Lu-doped anatase TiO2 with 2 Lu substituting for Ti and 1 oxygen vacancy per 12 formula units, energetically most favorable arrangement found, stress-free cell (P1), referred to ideal anatase axes with a ≤ b, mechanically clamped single-domain response at 0 K
functional: r²SCAN+rVV10 with PBEsol's Born charges and ε∞
remark: this method missed its lab check
εr along a between E = −1 and +1 MV/cm: 48.2
P_ind at 1 MV/cm along the less polarizable of +a and −a: 3.85 μC/cm2
energy storage density at 1 MV/cm along the a axis, in the stiffer sense: 1.86 J/cm³
ΔPa at E = 1 MV/cm (softer polarity): 4.51 μC/cm2
energy-storage density W at E = 1 MV/cm (E ∥ a, softer sense): 2.27 J/cm³

bare (0001) surface of α-Al2O3, ordered monolayer of the phosphonic acid C4H11O3P (R-PO(OH)2 → RPO3H* + H*, R = butyl, H* on a surface anion), surface density 5.11 molecules per nm², 1 in each cell
functional: optB88-vdW on rev-vdW-DF2 geometries
remark: not checked against measurements; protons moved, so the layer isn't quite the equation's product; includes a rearrangement of the surface
reaction energy per molecule relative to the uncoated surface and gas-phase molecules (negative = favorable): -3.97 eV

a bilayer of WSSe (Se-W-S from the bottom) on MoSe2 in AbA AbA stacking, sites lettered from the bottom, anions in capitals, strained to a common lattice
functional: optB86b-vdW
remark: not checked against measurements
potential step ΔV (upper minus lower vacuum): -693.9 mV

aqueous-phase scission of the germanium–silicon bond in Ge(SiH3)F2-SiH3 (a molecular model for SiGe) by the HF2⁻ ion, associative attack at 1 molar etchant, with 3 more water molecules included explicitly
functional: ωB97M-V/SMD//B3LYP-D4
remark: this method missed its lab check; B3LYP-D4 and ωB97M-V disagree, so the saddle may be misplaced; ωB97M-V's barriers for Ge and SiGe are far above those from measured etch rates
gas-phase electronic energy component of the Gibbs free energy of activation at 25 °C: 38.1 kJ/mol
implicit-solvent correction to the activation free energy at 25 °C: 35.3 kJ/mol
zero-point component ΔE_ZPE of the Gibbs activation energy at 25 °C: 9.7 kJ/mol
thermal contribution to the activation enthalpy (excluding zero-point energy) at 25 °C: -1.7 kJ/mol
entropy correction (-TΔS) to the Gibbs activation energy at 25 °C: 60.0 kJ/mol

aqueous reaction Si(OH)2(OSiH3)(CH=CH2) + HF → SiF(OH)2(CH=CH2) + SiH3(OH), pure water as a continuum only, non-dissociated solutes at 1 mol/L
functional: PBE0-D3(BJ)/SMD//B3LYP-D4
remark: checked against only a few measurements; the continuum hydrates HF too weakly
reaction free energy at 25 °C: -29.7 kJ/mol

sinoite (disilicon dinitride oxide), Se-on-N substitution
functional: HSE
remark: this method missed its lab check
highest stable defect charge state: 1 e
q_min (lowest stable charge state): -3 e

polar orthorhombic HfO2 (space group 29) with cation-site Sc at 6.25% and compensating O vacancies on 1.56% of the O sublattice, fully relaxed Hf30Sc2O63 supercell, one special quasi-random structure
functional: HSE
remark: not checked against measurements
theoretical band gap (counting any defect levels): 5.15 eV

Σ9 (110) twist grain boundary in bcc Nb
functional: RPBE
remark: not checked against measurements; the cut leaves faces that lie above the crystal's plain ones
ideal work of separation: 3.70 J m⁻²